Calculated properties

We ran DFT-PBE on the (100) CrB-type ScSi surface (7.9 Å thin film) (remark: doubtful: it includes the strain energy of another functional's geometry) and found that its surface energy is 1.86 J/m2.